DFT results

cubic CoSi (space group P2_13), freestanding (110) thin film (t = 0.62 nm), 12 layers, Si on both surfaces, cut plane 0.58 Å above the next Co/Si layer, 3.7 O per nm² as an ordered adlayer on the top surface
functional: RPBE on rescaled r2SCAN geometries
remark: not checked against measurements
oxygen adsorption energy ΔE_ads per adatom (referenced to ½ O2, negative if favorable, without zero-point correction): -2.80 eV